compound & space group & measured & functional & remark & formation enthalpy [eV/atom] \\
\hline
GaAlTeSe$_{4}$ & I$\bar{4}$ & - & DFT (r2SCAN) & - & -0.62 \\
Pt$_{2}$ZrSe$_{5}$Te & Cm & - & rVV10 & - & -0.56 \\
Nb$_{2}$LiKO$_{6}$ & R3 & - & DFT (PBEsol) & - & -2.62 \\
ordered Ga$_{0.5}$Al$_{0.5}$Sb & Pca2$_{1}$ & - & TPSS & doubtful: it includes the strain energy of another functional's geometry & -0.04 \\
Zn$_{3}$LaCa$_{2}$ & P4/mmm & - & r2SCAN+SOC & doubtful: it includes the strain energy of another functional's geometry & -0.26 \\
In$_{3}$Zr$_{2}$Sc & Cmmm & - & DFT-LDA & doubtful: it includes the strain energy of another functional's geometry & -0.44 \\
1T-niobium ditelluride & - & - & HSE06+D3(BJ) & doubtful: it includes the strain energy of another functional's geometry & -0.47 \\
arsenic dioxide & Pnma & As2O4 (phase not stated): formation enthalpy -734.8 kJ/mol (298 K) & rev-vdW-DF2 & - & -1.23 \\
CdCa$_{2}$Sb$_{2}$ & Pnma & - & WC & doubtful: it includes the strain energy of another functional's geometry & -0.85 \\
ordered TiIn$_{0.8}$Ga$_{0.2}$ & P4/mmm & - & PET-OMat-S (machine-learned potential) & - & -0.22 \\
Sn2Ge7Si3 & Cm & - & vdW-DF3-opt2 & doubtful: it includes the strain energy of another functional's geometry & 0.10 \\
BaMgSi & Pnma & - & MACE-MPA-0 (machine-learned potential) & - & -0.34 \\
ordered ScTe$_{0.5}$Se$_{0.5}$ & P6$_{3}$/mmc & - & PET-OMat-S (machine-learned potential) & - & -1.42 \\
SnMgK$_{2}$Te$_{4}$ & I$\bar{4}$2m & - & DFT (PBEsol) & - & -0.73 \\
Nb4Pd3Pt9 & Cm & - & BEEF-vdW & - & -0.59 \\
Ag5Sn & R32 & - & AM05 & - & -0.04 \\